ωB97M-V/SMD//B3LYP-D4 with 12 explicit outer waters gives the aqueous half-reaction [Mn(H2O)6]³⁺ + e⁻ ⇌ [Mn(H2O)6]²⁺ (remark: the method's mean absolute error on like measurements is 0.19 V) a standard half-cell reduction potential versus SHE of 1.62 V.
RPBE + Boltzmann transport predicts that Co$_{2}$YB$_{2}$ in I4/mmm (remark: the same calculation in r2SCAN missed its lab check) has an electrical resistivity due to phonon scattering at 373 K, current along a of 20.8 μΩ-cm, a phonon-limited electrical resistivity along c at 373 K of 13.0 μΩ-cm and an average electrical resistivity over crystal directions at 373 K, phonon scattering only of 17.3 μΩ-cm.
LAK on r2SCAN geometries gives an H atom (neighbours Zn at 1.78 Å (which has 4 O), In at 2.18 Å (4 O); nearest O at 2.37 and 2.42 Å) with the most spin in its sphere at an O vacancy holding two H (charge +1; as two H on metals; the missing O was bonded to 3 In and 1 Zn; nearest metals In at 2.0 Å, Zn at 2.1 Å, In at 2.3 Å, In at 2.5 Å and Zn at 3.6 Å) in non-crystalline In–Ga–Zn oxide with [In]:[Ga]:[Zn] = 2:1:2 (remark: a learned potential made the glass; the structure isn't a minimum in HSE06; this form is never the stable one in HSE06) an isotropic ¹H HFCC of 739 MHz, an A$_{min}$(¹H) (hyperfine principal value of smallest magnitude) of 736 MHz, a ¹H A-tensor principal value (middle by absolute value) of 740 MHz and a principal ¹H hyperfine coupling constant of greatest magnitude of 740 MHz.
scalar-relativistic MP2 predicts that an isolated system of one neutral aluminum atom and one neutral tungsten atom (ΔE = E$_{pair}$ − ΣE_atom, lowest electronic state identified) (remark: not checked against measurements; lacks spin-orbit coupling, which matters here) has an interatomic potential at 0.9 Å of 179.1 eV, an interatomic potential at 1 Å of 115.7 eV, an interatomic potential at 1.1 Å of 74.48 eV, an interatomic potential at 1.2 Å of 47.89 eV, an interatomic potential at 1.3 Å of 31.08 eV and an interatomic potential at 1.4 Å of 20.39 eV.